Computed values

Formula & Symmetry & Case & Theory & Result \\
\hline
FeBr₂ & - & 2D sheet, two monolayers in the same orientation, bromine above iron & LDA & magnetization M 1.33 μB per atom \\
NiCuIn & P3m1, trigonal & - & PBEsol & mass density 8.958 g cm⁻³; avg. NN distance rNN 2.511 Å; lattice constant a 2.910 Å; lattice constant c 5.991 Å; mean In–neighbor distance (12 nearest neighbors) 2.801 Å \\
CuIr & P4/mmm & 1 + 1 superlattice & PET-OMAD-S (machine-learned potential) & Voigt–Reuss–Hill shear modulus 82.10 GPa; polycrystalline Young's modulus (Hill) 220.6 GPa; isotropic Poisson ratio (VRH) 0.343; longitudinal sound speed in the polycrystalline material 4.562 km/s; transverse elastic wave velocity in the polycrystal 2.229 km/s; θD from the mean sound velocity 318.3 K \\
CuAgIn₅Sn & P4mm, tetragonal & superlattice with 2/2 periodicity & PBEsol & E_f 0.02 eV atom⁻¹ \\
RhPt & P4/mmm, tetragonal & superlattice with 3/3 periodicity & PBE & mass density 16.68 g cm⁻³; avg. NN distance rNN 2.722 Å; lattice constant a 2.747 Å; lattice constant c 11.79 Å; mean Pt–neighbor distance (12 nearest neighbors) 2.788 Å; mean Rh–neighbor distance (12 nearest neighbors) 2.728 Å \\
Ti₂PBr & P6̄m2, hexagonal & - & PET-OMat-S (machine-learned potential) & cell volume per atom 17.3 Å^3/atom \\
SrCaCo2O4 & P4/mmm & 1 + 1 superlattice & PET-OMat-S (machine-learned potential) & cell volume per atom 13.1 Å^3/atom \\
GeC & - & sheet, two layers, parallel, C over C & PBE & IP 4.69 eV \\